{"formula": "CaF₆NiRb₂", "sg": "Fm3̄m, cubic", "case": "neutral Ca-on-Rb antisite, 30-site supercell", "xc": "PBE0", "calculated max. energy gap near EF [eV]": 2.977, "calculated E_gap (HOMO-LUMO) [eV]": 0.391, "total magnetization of the cell [μB]": 5, "largest local magnetic moment (spin contribution) [μB]": 1.806}
{"formula": "Hf₃S₅Se₅Sn₂", "sg": "P3m1, trigonal", "xc": "HSE06 hybrid DFT", "calculated max. energy gap near EF [eV]": 1.021, "calculated E_gap (HOMO-LUMO) [eV]": 1.021}
{"formula": "La2GeMoO8", "sg": "I-4", "case": "neutral O vacancy (next to 1 Ge), 24-atom cell", "xc": "HSE06 hybrid DFT", "calculated max. energy gap near EF [eV]": 1.863, "calculated E_gap (HOMO-LUMO) [eV]": 1.863}
{"formula": "AgBaLaS₃", "sg": "C2/m, monoclinic", "case": "neutral Ba-on-La antisite, 36-site supercell", "xc": "WC", "calculated max. energy gap near EF [eV]": 1.083, "calculated E_gap (HOMO-LUMO) [eV]": 0.000}
{"formula": "Ba2TiSnO6", "sg": "Fm-3m", "xc": "DFT (PBEsol)", "calculated max. energy gap near EF [eV]": 2.984, "calculated E_gap (HOMO-LUMO) [eV]": 2.984}
{"formula": "Hg₃MgTe₄", "sg": "I4̄2m, tetragonal", "xc": "r2SCAN meta-GGA", "calculated max. energy gap near EF [eV]": 0.382, "calculated E_gap (HOMO-LUMO) [eV]": 0.382}
{"formula": "Al₂As₃Ga₂Sb", "sg": "Cmm2, orthorhombic", "case": "neutral As-site vacancy (site 2 of 2), 32-site supercell", "xc": "HSE06 hybrid DFT", "calculated max. energy gap near EF [eV]": 0.694, "calculated E_gap (HOMO-LUMO) [eV]": 0.000}
{"formula": "Hf₃Se₄Te₂", "sg": "C2/m, monoclinic", "case": "neutral Hf-site vacancy (next to 6 Se), 27-site supercell", "xc": "HSE06+D3(BJ)", "calculated max. energy gap near EF [eV]": 0.591, "calculated E_gap (HOMO-LUMO) [eV]": 0.000}
{"formula": "ScCuOS", "sg": "R-3m", "xc": "M06", "calculated max. energy gap near EF [eV]": 3.073, "calculated E_gap (HOMO-LUMO) [eV]": 3.073}
{"formula": "Be₂Se₃Zn", "sg": "Cc, monoclinic", "xc": "r2SCAN meta-GGA", "calculated max. energy gap near EF [eV]": 3.124, "calculated E_gap (HOMO-LUMO) [eV]": 3.124}
{"formula": "silica", "sg": "P1, triclinic", "case": "Sb at the Si position (site 1 of 4), substituted fraction x = 1/16", "experiment": "undoped SiO2 (phase not stated): band gap 8.8 eV (approximate value)", "xc": "HSE06 hybrid DFT", "calculated max. energy gap near EF [eV]": 3.362, "calculated E_gap (HOMO-LUMO) [eV]": 2.182, "total magnetization of the cell [μB]": 1, "largest local magnetic moment (spin contribution) [μB]": 0.207}
{"formula": "Hf₄Se₁₀Sn", "sg": "C2/m, monoclinic", "case": "neutral Se-site vacancy (site 2 of 5), 30-site supercell", "xc": "HSE06+D3(BJ)", "calculated max. energy gap near EF [eV]": 0.302, "calculated E_gap (HOMO-LUMO) [eV]": 0.182}